gaseous ZnMe(OPh) (name: methyl(phenoxo)zinc) was studied in G0W0@ωB97X-D3(BJ)//ωB97X-D3(BJ) (remark: not checked against measurements), where its binding energy of occupied level 8 (counted from the highest, with levels of like energy grouped) equals 14.1 eV, its binding energy of occupied level 9 (counted from the highest, with levels of like energy grouped) equals 14.2 eV, its binding energy of occupied level 10 (counted from the highest, with levels of like energy grouped) equals 14.4 eV, its binding energy of occupied level 11 (counted from the highest, with levels of like energy grouped) equals 15.3 eV, its binding energy of occupied level 12 (counted from the highest, with levels of like energy grouped) equals 15.5 eV and its binding energy of occupied level 13 (counted from the highest, with levels of like energy grouped) equals 16.6 eV.

Within G0W0@ωB97X-D3(BJ)//ωB97X-D3(BJ), gaseous AlH(NEtMe2) (name: (ethyldimethylamine)hydridoaluminium) (remark: not checked against measurements) is found to have a binding energy of occupied level 8 (counted from the highest, with levels of like energy grouped) of 14.7 eV, a binding energy of occupied level 9 (counted from the highest, with levels of like energy grouped) of 15.6 eV, a binding energy of occupied level 10 (counted from the highest, with levels of like energy grouped) of 16.5 eV, a binding energy of occupied level 11 (counted from the highest, with levels of like energy grouped) of 17.1 eV, a binding energy of occupied level 12 (counted from the highest, with levels of like energy grouped) of 17.4 eV and a binding energy of occupied level 13 (counted from the highest, with levels of like energy grouped) of 20.2 eV.